Computed values

bare Cu(111), reaction Hf(MeCp)2Me(OMe) → Hf(MeCp)2(OMe)* + Me* (Hf(MeCp)2Me(OMe) = methoxo(methyl)bis(methylcyclopentadienyl)hafnium), 1.48 nm² cell, gas at 10 Pa; transition-state theory on r²SCAN+rVV10 (remark: this method missed its lab check on sticking probabilities; from a constrained structure, not a true saddle; with estimated vibrations); k_B T² d ln k/dT for the reaction from the adsorbed state at 250 °C: 0.47 eV; log10(A / s⁻¹) for the reaction from the adsorbed state at 250 °C: 10.9; log k (base 10, k in s⁻¹) for the surface reaction from the adsorbed state at 250 °C: 6.4; log10 k_r (reverse reaction, k_r in s⁻¹) at 250 °C: 7.1; log10 of the forward rate per site in s⁻¹ at 250 °C, ignoring the reverse reaction: 3.2
ZrCl4 + Si2H6 → Zr(SiH3)Cl3 + SiH3Cl silylation transition state in the gas phase, on the singlet potential energy surface; ωB97X-D3(BJ); d(Zr–Cl) of the breaking bond: 2.62 Å; MBO of the breaking Zr–Cl bond: 0.46; breaking Si-Si bond distance: 2.63 Å; Mayer bond order of the scissile Si–Si bond: 0.51; r_Zr–Si (forming bond): 2.73 Å; MBO(Zr···Si) for the bond being formed: 0.57
MgO [Fm-3m], Hf on Mg's site, charge +2, no free-carrier scattering, 1e20 defects/cm³; HSE06 (partly with r²SCAN force constants) + T-matrix and Boltzmann transport (remark: the same calculation in r2SCAN missed its lab check on dopants that give free carriers; the defect's scattering is probably a little low); lattice thermal conductivity suppression (1 − κ_L/κ_L,0) at room temperature: 35 %; Δ(1/κ) at room temperature: 9.6 m K/kW
Pca2₁ ZrO2 with 6.25% Sr on cation sites, compensated by vacancies on 3.12% of O sites, film orientation (001), biaxial strain 0%, alloy model: one Zr30Sr2O62 SQS, domain state: single, tensor axes: 1 = long axis, 3 = P direction from the fluorite reference; LDA (remark: not checked against measurements); stiffness tensor element c44: 81 GPa; stiffness tensor element c55: 76 GPa; stiffness tensor element c66: 102 GPa
the aqueous cleavage of the Si-O bond of SiF2-O in the ring SiF2O(SiH2O)2 (a cluster model of strained SiO2) by HF with H3O⁺, 3 further explicit waters, etchant at 1 mol/L, its parts already together, associative path; LC-ωPBE-D3(BJ)/SMD//B3LYP-D4 (remark: this method missed its lab check); free energy of the pre-reaction complex with respect to the isolated reactants at 25 °C: 27.7 kJ mol⁻¹; Gibbs free energy difference ΔG at 25 °C of transition state 1 (Si-F formation accompanied by H transfer) with respect to the sum of the isolated reactants: 65.7 kJ mol⁻¹; free energy of intermediate 1 (adduct) at 25 °C with respect to the separated reactants: 54.8 kJ mol⁻¹; G(INT2, adduct) − G(separated reactants) at 25 °C: 39.8 kJ mol⁻¹; Gibbs energy ΔG of the post-reactive complex relative to the reactants at infinite separation (25 °C): 17.4 kJ mol⁻¹
alpha-gallium nitride, As_N, charge +1, spin 1/2, about C1 symmetry, nucleus: Ga with 4 N at 1.96 to 1.97 Å, 3.27 Å from the atom with the most spin; DD-PBE0 on HSE06 geometries (remark: the sign means little, as η is near 1); ⁶⁹Ga quadrupole coupling constant: -3.76 MHz
vacuum-separated ZrO2 (112) slab containing 8 cation planes and constructed from the tetragonal structure (space group P42/nmc), 5 adsorbed H2O per face per 37 Å² surface unit cell, indices based on a 3.6 × 3.6 × 5.2 Å unit cell; one-shot HSE06 on r²SCAN+rVV10 orbitals and geometries (remark: the same calculation in r2SCAN+rVV10 missed its lab check; it may have no barrier to the lower form; only metastable); surface energy σ (mean of both faces, relative to the crystal and free H2O at 0 K): -0.52 J m-2; mean H2O uptake energy per molecule, relative to the adsorbate-free film (negative if downhill): -0.980 eV
InGaZnO4 [P2/m], Li on Zn's site next to Si on Ga's site, Ga and Zn ordered in rows, charge 0, C1 symmetry; HSE06 at r²SCAN's lattice; average distance between the defect Si atom and 4 neighboring O atoms: 1.657 Å
gas-phase dissociative electron attachment e⁻ + Hf(NEt2) → Hf + NEt2⁻; r²SCAN-D4//ωB97X-D3(BJ) (remark: not checked against measurements; an atom's spin-orbit lowering may be too small); 0 K thermochemical threshold energy: 3.20 eV
SiO2 (amorphous) with 2.1 × 10¹⁴ OSiMe3/cm² and 2.1 × 10¹⁴ OH/cm², etch step (*O)3Si(OH) + HF(g) → (*O)3SiF + H2O(g) (HF replacing OH), at the Si atom initially coordinated to four O atoms at 1.60, 1.61, 1.62 and 1.65 Å, breaking the 1.62 Å bond, 1.45 nm² supercell; HSE06-D3(BJ)//r²SCAN+rVV10 (remark: one patch of a glass that a learned potential made; one site of one small amorphous model); calculated band gap of the thin slab before the reaction step, including surface states: 6.50 eV; E_HOMO − E_vac of the slab before reaction: -7.68 eV; lowest unoccupied level of the slab relative to the vacuum level before reaction: -1.18 eV; calculated thin-slab band gap including surface states after the reaction step and removal of any gaseous product: 6.45 eV; E_HOMO of the reacted slab (E_vac = 0, any gas product removed): -7.50 eV; E_LUMO − E_vac of the slab (after the step, any gaseous product desorbed): -1.05 eV
transition state of the gas-phase oxidative addition Ru(chd)(CO)2 + H2O → RuH(chd)(OH)(CO)2, singlet path; chd: 1,3-cyclohexadiene; ωB97X-D3(BJ); d(O–H) of the breaking bond: 1.56 Å; MBO of the breaking O–H bond: 0.24; r_Ru–O (forming bond): 2.14 Å; MBO(Ru···O) for the bond being formed: 0.62; r_Ru–H (forming bond): 1.59 Å; MBO(Ru···H) for the bond being formed: 0.62
zinc-blende boron phosphide, Ta_B, defect conc. 1E20/cm³, zero charge, 2 unpaired e⁻; HSE06 (partly with r²SCAN force constants) + T-matrix and Boltzmann transport (remark: the same calculation in r2SCAN missed its lab check; leaves out scattering by the defect's spin or reorientation; from a small supercell, whose images affect the defect strongly); phonon thermal conductivity at room temperature with the defect's mass mismatch but unchanged force constants: 133 W m⁻¹ K⁻¹; κ_lat at room temperature with the defect modeled as a pure force-constant perturbation: 175 W m⁻¹ K⁻¹